Calculations on ScYC3N6 (Cm) with r²SCAN yield an average distance d_avg from Y to the 7 nearest atoms of 2.403 Å and an average distance d_avg from Sc to the 7 nearest atoms of 2.323 Å.